Calculated properties

BiPaO₄ (space group I4₁/amd) by r²SCAN -> mh* (ab plane) 0.67 m₀, hole effective mass along c 10 m₀
CsAgTiO₃ (space group C2/c) by r²SCAN -> effective mass of holes at 11° to the a-axis 1.1 m₀, hole effective mass at 11° from the normal to the ab plane 1.7 m₀, hole mass along the b-axis 12 m₀
Rb2GeOSeS (space group C2/m) by r2SCAN+rVV10 -> hole mass along the b-axis 0.89 m₀, hole effective mass at 12° from the normal to the ab plane 2.3 m₀, effective mass of holes at 12° to the a-axis 4.8 m₀
NiWO(PO₄)₂ (space group Pnma) by r2SCAN+U -> hole mass along the b-axis 2.0 m₀, a-axis hole effective mass 13 m₀, hole effective mass along c 42 m₀
C₁₅H₁₄Cl₂N₂O₂ (space group P1̄) by r2SCAN+rVV10 -> hole effective mass at 7° from [111̄] 4.8 m₀, hole effective mass at 24 degrees from the direction perpendicular to the bc plane 8.6 m₀
Ac₂PaPuN₆ (space group P2₁/c) by r²SCAN -> effective mass of holes at 2° to the a-axis 1.1 m₀, hole effective mass at 2° from the normal to the ab plane 1.4 m₀, hole mass along the b-axis 1.5 m₀
Tl₃IrF₇ (space group Cm) by r2SCAN+rVV10 -> hole mass along the b-axis 2.6 m₀, effective mass of holes at 7° to the a-axis 3.0 m₀, hole effective mass at 7° from the normal to the ab plane 7.0 m₀
TlSrCrF₆ (space group Imma) by r2SCAN+U -> hole mass along the b-axis 3.2 m₀, hole effective mass along c 4.1 m₀, a-axis hole effective mass 7.2 m₀